Computed values

At the r2SCAN+rVV10 level, charge-compensated Sc-doped tetragonal Hf0.5Zr0.5O2 (P42/nmc) with Sc on 6.25% of cation sites and vacancies on 1.56% of O sites (in-plane cell vectors of the polar phase's (111) plane scaled by +2% biaxial strain, own orientation of lowest energy, one special quasi-random Hf15Zr15Sc2O63 cell) (remark: the tetragonal cell is distorted, and is tetragonal only on average) shows an effective coordination number of Sc of 6.0, a mean bond length of Sc of 2.135 Å, an effective coordination number of Hf of 6.6, a mean bond length of Hf of 2.134 Å, an effective coordination number of Zr of 6.4 and a mean bond length of Zr of 2.146 Å.